Simulation summary

| compound | case | functional | remark | minimum segregation energy over all sites, relative to a substitutional site in bulk Ir (negative if bound) [eV] |
|---|---|---|---|---|
| Mo-doped Σ9 (221)[1-10] symmetric tilt grain boundary of fcc Ir | one solute atom per 0.89 nm² | r²SCAN | this method missed its lab check | -0.20 |